Simulation summary

Formula, Symmetry, System, Functional, Result
BaCo2As2, I4/mmm, -, GGA-PBEsol, mean density of states in a window of roughly ±0.2 eV centred on E_F 0.856 states/eV per atom; degree of spin polarisation around E_F 27.97 %; maximum atom-resolved spin moment 0.369 Bohr magnetons
Nb3Mo3PtAl, Pmm2, "-2.25% biaxial strain in the (100) plane, other dimensions held", GGA-PBE, mean density of states in a window of roughly ±0.2 eV centred on E_F 1.064 states/eV per atom